[r2SCAN+rVV10] SrGeAs2 (I-42d): theoretical bandgap = 0.43 eV
[HSE06] CaBiFeO₅ (P2₁/c, monoclinic): theoretical bandgap = 2.23 eV